FePSe (P21/c): theory against experiment

### Density
| source | value | notes |
|---|---|---|
| lab | 6.2 g/cm³ | arsenopyrite type, 298 K, X-ray density |
| hybrid DFT (HSE06) | 6.5 g/cm³ | calculated |
| DFT (r2SCAN) | 6.357 g/cm³ | calculated |
| r²SCAN+rVV10 | 6.37 g/cm³ | calculated |